First-principles data

tetragonal BaFe2PbO6 in P4/mmm, no. 123, -2.4% biaxial strain in the (001) plane; DFT-r2SCAN; DOS near EF (about ±0.2 eV): 0.187 states/eV per atom; spin polarisation near the Fermi level: 13.44 %; maximum atom-resolved spin moment: 3.271 μB
hexagonal TiMoS4 in P-6m2, no. 187, -4.5% biaxial strain in the (0001) plane; PBE+D3(BJ); DOS near EF (about ±0.2 eV): 0.183 states/eV per atom; strain-induced change in total energy: 61.11 meV/atom; direction-averaged in-plane stress σip (positive for tension): -12.72 GPa
ThIr2Si2 in P4/nmm, +3% biaxial strain in the (001) plane; DFT-PBEsol; DOS near EF (about ±0.2 eV): 0.536 states/eV per atom; strain-induced change in total energy: 26.71 meV/atom; direction-averaged in-plane stress σip (positive for tension): 8.085 GPa
monoclinic Ga2Al2N3As in Pm, no. 6; DFT (LDA); DOS near EF (about ±0.2 eV): 0.066 states/eV per atom
tetragonal Zn4ZrP2As2 in P4/mmm, no. 123, -1% biaxial strain in the (001) plane; DFT-PBEsol; DOS near EF (about ±0.2 eV): 0.193 states/eV per atom; strain-induced change in total energy: 2.127 meV/atom; direction-averaged in-plane stress σip (positive for tension): -1.690 GPa
TiPt2PdSi4 in Pm, -4.5% biaxial strain in the (001) plane; TPSS; DOS near EF (about ±0.2 eV): 0.563 states/eV per atom
Ta2NbCN2 in Pm, +1.5% biaxial strain in the (100) plane; RPBE; DOS near EF (about ±0.2 eV): 0.235 states/eV per atom
W3Ge2Si4 in I4/mmm, +1.5% biaxial strain in the (001) plane; DFT (LDA); DOS near EF (about ±0.2 eV): 0.141 states/eV per atom
Mg3O2Te in P-3m1; revTPSS; DOS near EF (about ±0.2 eV): 0.186 states/eV per atom
tetragonal CrVCN in P4/mmm, no. 123; LAK; DOS near EF (about ±0.2 eV): 0.461 states/eV per atom; average vF: 4.426 10⁵ m/s; spin polarisation near the Fermi level: -8.71 %; maximum atom-resolved spin moment: 2.301 μB
trigonal In2AuSb3 in P-3m1, no. 164; DFT (LDA); DOS near EF (about ±0.2 eV): 0.550 states/eV per atom
cubic Li2PdAl in F-43m, no. 216; DFT-PBE; DOS near EF (about ±0.2 eV): 0.367 states/eV per atom; average vF: 8.464 10⁵ m/s